Simulation summary

A neutral Va_Ti center in MnTiO4 (P21/c) (36-atom host supercell) was studied in PBEsol (remark: doubtful: the moment doesn't fit the electron count, so bands are partly filled on this k-mesh), where its net spin magnetization integrated over the cell equals 3.698 Bohr magnetons and its maximum local spin moment equals 2.246 Bohr magnetons.